HSE03 run on Y4ScAg5 in P4/mmm, (110) surface, 7.4 Å film (remark: doubtful: it includes the strain energy of another functional's geometry) finished: surface energy σ = 1.07 J m⁻²
MACE-MPA-0 (machine-learned potential) run on Hf2TiCrC4 in C2/m, (010) surface, 7.8 Å film finished: surface energy σ = 2.82 J m⁻²